First-principles data

crystal, space group, case, theory, remark, result
Sn3GeSi6, Cm, "neutral Si vacancy (site 2 of 6), 30-atom cell", DFT-r2SCAN, doubtful: a label or description may not fit the structure that was computed, average outward movement of the atoms coordinating the defect site -0.585 Å; maximum host-atom displacement 2.157 Å
tetragonal CaNiSi3, I4mm, "(100)-oriented surface, film thickness 6.1 Å", BEEF-vdW, -, WF 4.26 eV
Na2YScSe4, P2/m, -, r²SCAN+D3(BJ), -, average high-frequency dielectric constant 5.889; n_∞ (orientational average) 2.427
CrRh2, -, "(001) film, about 11 Å thick", DFT-PBEsol, -, WF 4.97 eV
monoclinic Co2Cu2Ni, C2/m, -, EAM (force field), -, V/N 11.3 Å3/atom
ZnReF6, R-3, -, DFT-PBEsol, -, calculated widest band gap in the vicinity of the Fermi level 3.117 eV; calculated HOMO-LUMO gap 1.397 eV
YAlSi2, P-3m1, -, MS-B86bl, -, D(E) averaged from about 0.4 eV below to about 0.4 eV above E_F 0.294 states/eV per atom
Nb2VCN2, P3m1, "neutral N interstitial, 48-atom cell", DFT-HSE06, -, D(E) averaged from about 0.4 eV below to about 0.4 eV above E_F 0.305 states/eV per atom